Simulation summary

r2SCAN meta-GGA gives the (11-20) surface of TiTaCN (R3m) (4.6 Å film) an electronic DOS in a window of about ±0.2 eV centered on the Fermi energy of 0.447 states/eV per atom.